Computed values

Ni6P4Si2Sr3 in Immm / r2SCAN meta-GGA / main component V_zz of the EFG tensor at Si: 0.80 ×10²¹ V/m² / Si-site field-gradient asymmetry parameter: 0.96 / main component V_zz of the EFG tensor at P: 2.74 ×10²¹ V/m² / P-site field-gradient asymmetry parameter: 0.04
CuGaV2 in P4/mmm / r2SCAN meta-GGA / main component V_zz of the EFG tensor at V: 1.38 ×10²¹ V/m² / V-site field-gradient asymmetry parameter: 0.09 / magnitude of the V quadrupole coupling constant: 1.73 MHz / highest pure quadrupole resonance frequency of vanadium: 0.371 MHz / main component V_zz of the EFG tensor at Cu: -5.41 ×10²¹ V/m² / Cu-site field-gradient asymmetry parameter: 0.00
MgTeO3·6H2O in R3 / r2SCAN+rVV10 / main component V_zz of the EFG tensor at Mg: -0.025 ×10²¹ V/m² / Mg-site field-gradient asymmetry parameter: 0.00 / magnitude of the Mg quadrupole coupling constant: 0.121 MHz / highest pure quadrupole resonance frequency of magnesium: 0.036 MHz / main component V_zz of the EFG tensor at Te: -44.5 ×10²¹ V/m² / Te-site field-gradient asymmetry parameter: 0.00
Fr2MgTe2 in Ibam / r2SCAN+rVV10 / main component V_zz of the EFG tensor at Fr: -7.87 ×10²¹ V/m² / Fr-site field-gradient asymmetry parameter: 0.56 / main component V_zz of the EFG tensor at Mg: -0.45 ×10²¹ V/m² / Mg-site field-gradient asymmetry parameter: 0.36 / magnitude of the Mg quadrupole coupling constant: 2.15 MHz / highest pure quadrupole resonance frequency of magnesium: 0.628 MHz
C10H12F2O2S in P2_1 / r2SCAN+rVV10 / main component V_zz of the EFG tensor at S: -19.6 ×10²¹ V/m² / S-site field-gradient asymmetry parameter: 0.33 / magnitude of the S quadrupole coupling constant: 33.0 MHz / highest pure quadrupole resonance frequency of sulfur: 16.8 MHz
CsYP2Se4S3 in C2 / r2SCAN+rVV10 / main component V_zz of the EFG tensor at Cs: 4.38 ×10²¹ V/m² / Cs-site field-gradient asymmetry parameter: 0.81 / magnitude of the Cs quadrupole coupling constant: 0.364 MHz / highest pure quadrupole resonance frequency of cesium: 0.072 MHz / main component V_zz of the EFG tensor at Y: 1.63 ×10²¹ V/m² / Y-site field-gradient asymmetry parameter: 0.23
AsHf2Te2 in R-3m / r2SCAN+rVV10 / main component V_zz of the EFG tensor at Hf: -6.19 ×10²¹ V/m² / Hf-site field-gradient asymmetry parameter: 0.00 / magnitude of the Hf quadrupole coupling constant: 504 MHz / highest pure quadrupole resonance frequency of hafnium: 108 MHz / main component V_zz of the EFG tensor at As: -2.02 ×10²¹ V/m² / As-site field-gradient asymmetry parameter: 0.00
K2UB2O7 in C2/c / r2SCAN meta-GGA / main component V_zz of the EFG tensor at B: 3.02 ×10²¹ V/m² / B-site field-gradient asymmetry parameter: 0.31 / magnitude of the B quadrupole coupling constant: 2.97 MHz / highest pure quadrupole resonance frequency of boron: 1.51 MHz
Ag4Al2LaZn in R-3m / r2SCAN meta-GGA / main component V_zz of the EFG tensor at La: -0.72 ×10²¹ V/m² / La-site field-gradient asymmetry parameter: 0.00 / magnitude of the La quadrupole coupling constant: 3.60 MHz / highest pure quadrupole resonance frequency of lanthanum: 0.771 MHz / main component V_zz of the EFG tensor at Zn: 0.67 ×10²¹ V/m² / Zn-site field-gradient asymmetry parameter: 0.00
AuBaGeSi2Sr in Fmmm / r2SCAN meta-GGA / main component V_zz of the EFG tensor at Ba: -4.34 ×10²¹ V/m² / Ba-site field-gradient asymmetry parameter: 0.96 / magnitude of the Ba quadrupole coupling constant: 24.8 MHz / highest pure quadrupole resonance frequency of barium: 14.2 MHz / main component V_zz of the EFG tensor at Sr: -1.25 ×10²¹ V/m² / Sr-site field-gradient asymmetry parameter: 0.96
Ca2CuLaSr in P4/mmm / r2SCAN meta-GGA / main component V_zz of the EFG tensor at Cu: 10.1 ×10²¹ V/m² / Cu-site field-gradient asymmetry parameter: 0.00 / magnitude of the Cu quadrupole coupling constant: 53.7 MHz / highest pure quadrupole resonance frequency of copper: 26.9 MHz
K2CaCl6 in C2/m / r2SCAN+rVV10 / main component V_zz of the EFG tensor at K: 0.72 ×10²¹ V/m² / K-site field-gradient asymmetry parameter: 0.92 / magnitude of the K quadrupole coupling constant: 1.05 MHz / highest pure quadrupole resonance frequency of potassium: 0.593 MHz / main component V_zz of the EFG tensor at Ca: -2.70 ×10²¹ V/m² / Ca-site field-gradient asymmetry parameter: 0.72
Al3Ta2Zn in P6_3/mmc / r2SCAN meta-GGA / main component V_zz of the EFG tensor at Ta: -12.0 ×10²¹ V/m² / Ta-site field-gradient asymmetry parameter: 0.00 / magnitude of the Ta quadrupole coupling constant: 923 MHz / highest pure quadrupole resonance frequency of tantalum: 198 MHz / main component V_zz of the EFG tensor at Zn: 2.17 ×10²¹ V/m² / Zn-site field-gradient asymmetry parameter: 0.00
Ag2BiSn2 in P4/mbm / r2SCAN meta-GGA / main component V_zz of the EFG tensor at Ag: -3.00 ×10²¹ V/m² / Ag-site field-gradient asymmetry parameter: 0.93 / main component V_zz of the EFG tensor at Sn: -8.77 ×10²¹ V/m² / Sn-site field-gradient asymmetry parameter: 0.42 / main component V_zz of the EFG tensor at Bi: -3.68 ×10²¹ V/m² / Bi-site field-gradient asymmetry parameter: 0.00
BiO2Sm2 in I4/mmm / r2SCAN meta-GGA / main component V_zz of the EFG tensor at Bi: -82.1 ×10²¹ V/m² / Bi-site field-gradient asymmetry parameter: 0.00 / magnitude of the Bi quadrupole coupling constant: 838 MHz / highest pure quadrupole resonance frequency of bismuth: 140 MHz / main component V_zz of the EFG tensor at O: 0.92 ×10²¹ V/m² / O-site field-gradient asymmetry parameter: 0.00
CoF9K3Mg2 in P-3m1 / r2SCAN+U / main component V_zz of the EFG tensor at Mg: 0.014 ×10²¹ V/m² / Mg-site field-gradient asymmetry parameter: 0.00 / magnitude of the Mg quadrupole coupling constant: 0.069 MHz / highest pure quadrupole resonance frequency of magnesium: 0.021 MHz / main component V_zz of the EFG tensor at Co: 9.72 ×10²¹ V/m² / Co-site field-gradient asymmetry parameter: 0.00
Ti2V3Ni in R-3m / r2SCAN meta-GGA / main component V_zz of the EFG tensor at Ti: -2.44 ×10²¹ V/m² / Ti-site field-gradient asymmetry parameter: 0.00 / magnitude of the Ti quadrupole coupling constant: 14.6 MHz / highest pure quadrupole resonance frequency of titanium: 3.13 MHz / main component V_zz of the EFG tensor at V: -3.46 ×10²¹ V/m² / V-site field-gradient asymmetry parameter: 0.25
B2CdO6Sr2 in C2/m / r2SCAN meta-GGA / main component V_zz of the EFG tensor at B: 2.67 ×10²¹ V/m² / B-site field-gradient asymmetry parameter: 0.10 / magnitude of the B quadrupole coupling constant: 2.62 MHz / highest pure quadrupole resonance frequency of boron: 1.31 MHz
IrLaSn in P-62m / r2SCAN meta-GGA / main component V_zz of the EFG tensor at La: -8.35 ×10²¹ V/m² / La-site field-gradient asymmetry parameter: 0.97 / magnitude of the La quadrupole coupling constant: 41.6 MHz / highest pure quadrupole resonance frequency of lanthanum: 8.01 MHz / main component V_zz of the EFG tensor at Sn: -9.96 ×10²¹ V/m² / Sn-site field-gradient asymmetry parameter: 0.14
(NH4)2HPO4 in P21/c / r2SCAN+rVV10 / main component V_zz of the EFG tensor at P: 3.07 ×10²¹ V/m² / P-site field-gradient asymmetry parameter: 0.26
BrF6K in R-3m / r2SCAN meta-GGA / main component V_zz of the EFG tensor at K: 0.48 ×10²¹ V/m² / K-site field-gradient asymmetry parameter: 0.00 / magnitude of the K quadrupole coupling constant: 0.704 MHz / highest pure quadrupole resonance frequency of potassium: 0.352 MHz / main component V_zz of the EFG tensor at Br: 1.44 ×10²¹ V/m² / Br-site field-gradient asymmetry parameter: 0.00
AuNaSe3U in Cmcm / r2SCAN+rVV10 / main component V_zz of the EFG tensor at Na: -0.186 ×10²¹ V/m² / Na-site field-gradient asymmetry parameter: 0.83 / magnitude of the Na quadrupole coupling constant: 0.468 MHz / highest pure quadrupole resonance frequency of sodium: 0.259 MHz
PS3Sc6Se2 in C2/m / r2SCAN meta-GGA / main component V_zz of the EFG tensor at P: -0.28 ×10²¹ V/m² / P-site field-gradient asymmetry parameter: 0.35 / main component V_zz of the EFG tensor at Se: 0.69 ×10²¹ V/m² / Se-site field-gradient asymmetry parameter: 0.25
GeS2Sc6Se3 in C2/m / r2SCAN meta-GGA / main component V_zz of the EFG tensor at Ge: 0.28 ×10²¹ V/m² / Ge-site field-gradient asymmetry parameter: 0.13 / magnitude of the Ge quadrupole coupling constant: 1.31 MHz / highest pure quadrupole resonance frequency of germanium: 0.218 MHz / main component V_zz of the EFG tensor at S: 0.05 ×10²¹ V/m² / S-site field-gradient asymmetry parameter: 0.07
CsCuF5Pd in Imma / r2SCAN+U / main component V_zz of the EFG tensor at Cs: 10.5 ×10²¹ V/m² / Cs-site field-gradient asymmetry parameter: 0.24 / magnitude of the Cs quadrupole coupling constant: 0.871 MHz / highest pure quadrupole resonance frequency of cesium: 0.186 MHz / main component V_zz of the EFG tensor at Cu: 30.7 ×10²¹ V/m² / Cu-site field-gradient asymmetry parameter: 0.02
YSc2GeC in P4/mmm / r2SCAN meta-GGA / main component V_zz of the EFG tensor at Y: -21.9 ×10²¹ V/m² / Y-site field-gradient asymmetry parameter: 0.00 / main component V_zz of the EFG tensor at Sc: -13.4 ×10²¹ V/m² / Sc-site field-gradient asymmetry parameter: 0.00 / magnitude of the Sc quadrupole coupling constant: 71.1 MHz / highest pure quadrupole resonance frequency of scandium: 15.2 MHz
AsB2Ir5Mg2 in P4/mbm / r2SCAN meta-GGA / main component V_zz of the EFG tensor at Mg: 0.86 ×10²¹ V/m² / Mg-site field-gradient asymmetry parameter: 0.01 / magnitude of the Mg quadrupole coupling constant: 4.15 MHz / highest pure quadrupole resonance frequency of magnesium: 1.24 MHz / main component V_zz of the EFG tensor at B: 0.39 ×10²¹ V/m² / B-site field-gradient asymmetry parameter: 0.79
NiSr2 in Pnma / r2SCAN+rVV10 / main component V_zz of the EFG tensor at Ni: -1.86 ×10²¹ V/m² / Ni-site field-gradient asymmetry parameter: 0.53 / magnitude of the Ni quadrupole coupling constant: 7.28 MHz / highest pure quadrupole resonance frequency of nickel: 3.80 MHz
C2InSc4Si in P-6m2 / r2SCAN meta-GGA / main component V_zz of the EFG tensor at C: 0.50 ×10²¹ V/m² / C-site field-gradient asymmetry parameter: 0.00
PuRu2 in Fd-3m / r2SCAN meta-GGA / main component V_zz of the EFG tensor at Pu: 0.00 ×10²¹ V/m² / main component V_zz of the EFG tensor at Ru: -8.22 ×10²¹ V/m² / Ru-site field-gradient asymmetry parameter: 0.00 / magnitude of the Ru quadrupole coupling constant: 91.4 MHz / highest pure quadrupole resonance frequency of ruthenium: 27.4 MHz
BiGa2Sb in I-42d / r2SCAN+rVV10 / main component V_zz of the EFG tensor at Ga: 1.09 ×10²¹ V/m² / Ga-site field-gradient asymmetry parameter: 0.94 / magnitude of the Ga quadrupole coupling constant: 4.52 MHz / highest pure quadrupole resonance frequency of gallium: 2.57 MHz / main component V_zz of the EFG tensor at Bi: -0.19 ×10²¹ V/m² / Bi-site field-gradient asymmetry parameter: 0.00
O12PbPu3Rb2 in P-1 / r2SCAN+U / main component V_zz of the EFG tensor at Rb: 4.58 ×10²¹ V/m² / Rb-site field-gradient asymmetry parameter: 0.88 / magnitude of the Rb quadrupole coupling constant: 14.8 MHz / highest pure quadrupole resonance frequency of rubidium: 8.29 MHz / main component V_zz of the EFG tensor at Pb: -14.6 ×10²¹ V/m² / Pb-site field-gradient asymmetry parameter: 0.16